DFT results

* HfZrO4 (space group P-1, no. 2), barium-on-hafnium substitution (BaHf), alloy with ordered site occupancies: DFT (r2SCAN) (remark: this charge state isn't settled) QTAIM charge of the Ba atom with the defect in the +1 charge state 1.60 e